Calculated properties

Task: estimate the r2SCAN ΔSCF on r2SCAN+rVV10 geometries result for a C atom (in C12H33HfN4; bonded to 3 H and C; C-C 1.53 Å; one of 3 alike) of reacted Hf(NEtMe)4 (turned into C12H33HfN4 (with H from the slab, on O)) on amorphous SiO2 with 4.1 OH per nm² (coverage 0.69 per nm²) (remark: not checked against measurements; one small patch, and a learned potential made the glass; the surface is metastable, as it has a lower form; other products may be lower).
Answer: initial-state part of the C 1s shift (relative to C bonded to 3 H and C in gaseous Hf(NEtMe)4) -0.03 eV

Q: What does r2SCAN ΔSCF on r2SCAN+rVV10 geometries give for a C atom (in C2F3O2; bonded to 2 O and C) of reacted CF3COOH (split into C2F3O2 (on Hf) and H (on O)) on bare monoclinic-phase HfO2 (-111) substrate (adsorbed at a surface density of 0.76 × 10¹⁴ per cm²) (remark: not checked against measurements; other products may be lower)?
A: The initial-state part of the C 1s shift (relative to C bonded to 2 O and C in gaseous CF3COOH) is -0.05 eV.